ωB97M-V/C-PCM//B3LYP-D4 with no outer waters run on [Ni(H2O)6]²⁺ + C6H5O⁻ = [Ni(C6H5O)(H2O)5]⁺ + H2O (aqueous), ligand, in any protonation state: phenolate (remark: the same calculation in ωB97M-V/SMD missed its lab check) finished: log10 of the complex formation constant at 25 °C = 12.1